Simulation summary

At the r²SCAN, with independent particles level, W2Mn3Os (space group P63/mmc) shows an Im(ñ) of the film at 193 nm of 2.71, a film refractive index at 193 nm of 1.30 and an absorber thickness for OD = 3 at λ = 193 nm of 40 nm.
At the r²SCAN, with independent particles level, Ta7Ir6B8 (space group P6/m) shows an Im(ñ) of the film at 193 nm of 2.30, a film refractive index at 193 nm of 1.99 and an absorber thickness for OD = 3 at λ = 193 nm of 46 nm.
According to r²SCAN with the gap of HSE06, with independent particles, MgTe (space group R3m) has an Im(ñ) of the film at 193 nm of 2.09 and a film refractive index at 193 nm of 2.20.
At the r²SCAN, with independent particles level, Mg5Al7O16 (space group P2/m) shows an Im(ñ) of the film at 193 nm of 0.08 and a film refractive index at 193 nm of 1.93.
At the r²SCAN+U with the gap of HSE06, with independent particles level, Mn2GeO6 (space group P42/mnm) shows an Im(ñ) of the film at 193 nm of 1.81 and a film refractive index at 193 nm of 2.18.
According to r²SCAN+U with the gap of HSE06, with independent particles, TiGeVO6 (space group Pna2_1) has an Im(ñ) of the film at 193 nm of 1.26 and a film refractive index at 193 nm of 2.28.
According to r²SCAN+D4, with independent particles, Sb2Se (space group P-3m1) has an Im(ñ) of the film at 193 nm of 1.58 and a film refractive index at 193 nm of 0.82.
At the r²SCAN with the gap of HSE06, with independent particles level, Sr4Mg8In3Ga3Al2N16 (space group Pm) shows an Im(ñ) of the film at 193 nm of 1.17 and a film refractive index at 193 nm of 2.21.
At the r²SCAN with the gap of HSE06, with independent particles level, ZnSn2Br6 (space group Cm) shows an Im(ñ) of the film at 193 nm of 1.51 and a film refractive index at 193 nm of 1.68.
At the r²SCAN with the gap of HSE06, with independent particles level, Ba6Ga2O3N4 (space group P-1) shows an Im(ñ) of the film at 193 nm of 1.04 and a film refractive index at 193 nm of 2.14.
According to r²SCAN, with independent particles, Nb4SiBi2 (space group I4/mcm) has an Im(ñ) of the film at 193 nm of 2.55, a film refractive index at 193 nm of 1.70 and an absorber thickness for OD = 3 at λ = 193 nm of 42 nm.
At the r²SCAN+rVV10 with the gap of HSE06, with independent particles level, BiSb3O6 (space group P2_1) shows an Im(ñ) of the film at 193 nm of 1.31 and a film refractive index at 193 nm of 2.36.
According to r²SCAN with the gap of HSE06, with independent particles, Mg3N2 (space group Ia-3) has an Im(ñ) of the film at 193 nm of 1.36 and a film refractive index at 193 nm of 2.17.
At the r²SCAN, with independent particles level, Ta2CAs2 (space group R-3m) shows an Im(ñ) of the film at 193 nm of 2.42 and a film refractive index at 193 nm of 1.73.
At the r²SCAN with the gap of HSE06, with independent particles level, Y2Ag7O2Br7Cl2 (space group I4/mmm) shows an Im(ñ) of the film at 193 nm of 1.26 and a film refractive index at 193 nm of 1.96.
According to r²SCAN+D4, with independent particles, Hf2Zr2C3Cl2 (space group R-3m) has an Im(ñ) of the film at 193 nm of 1.31 and a film refractive index at 193 nm of 2.17.
According to r²SCAN with the gap of HSE06, with independent particles, Cs2SnI6 (space group Fm-3m) has an Im(ñ) of the film at 193 nm of 0.96 and a film refractive index at 193 nm of 2.23.
According to r²SCAN, with independent particles, Mn2IrBe3 (space group P6_3/mmc) has an Im(ñ) of the film at 193 nm of 1.92, a film refractive index at 193 nm of 1.08 and an absorber thickness for OD = 3 at λ = 193 nm of 58 nm.
According to r²SCAN with the gap of HSE06, with independent particles, CaAgI3 (space group C2/m) has an Im(ñ) of the film at 193 nm of 1.13 and a film refractive index at 193 nm of 2.12.
At the r²SCAN, with independent particles level, Sc2HfIr3 (space group Cmmm) shows an Im(ñ) of the film at 193 nm of 2.68, a film refractive index at 193 nm of 1.72 and an absorber thickness for OD = 3 at λ = 193 nm of 40 nm.
According to r²SCAN, with independent particles, TaCuSi (space group P-62m) has an Im(ñ) of the film at 193 nm of 2.18, a film refractive index at 193 nm of 2.16 and an absorber thickness for OD = 3 at λ = 193 nm of 48 nm.
According to r²SCAN, with independent particles, HfTa4As5 (space group I4_1md) has an Im(ñ) of the film at 193 nm of 2.67, a film refractive index at 193 nm of 2.32 and an absorber thickness for OD = 3 at λ = 193 nm of 39 nm.
At the r²SCAN with the gap of HSE06, with independent particles level, GeSeS (space group C2) shows an Im(ñ) of the film at 193 nm of 1.25 and a film refractive index at 193 nm of 1.98.
At the r²SCAN+rVV10 with the gap of HSE06, with independent particles level, Sn7Te2Cl10 (space group P1) shows an Im(ñ) of the film at 193 nm of 1.73 and a film refractive index at 193 nm of 1.63.